[HSE06-D3(BJ)//r2SCAN+rVV10 with a ωB97M-V cluster correction] α-cristobalite SiO₂(101) surface with 4.9 single silanol groups/nm², reaction O-H* + SiH3(NsBu2) → O-SiH2(NsBu2)* + H2 (first ligand exchange; NsBu2 = di-sec-butylamido), in-plane supercell area of 1.63 nm² (remark: r2SCAN+rVV10 missed its lab check on barriers): activation energy Ea measured from the adsorbed state = 1.65 eV, energy of the transition state with respect to the infinitely separated reactants = 0.86 eV, backward activation energy from the adsorbed product complex = 2.48 eV, overall ΔE‡ including the desorption step (greatest rise from any state to any that follows it) = 1.65 eV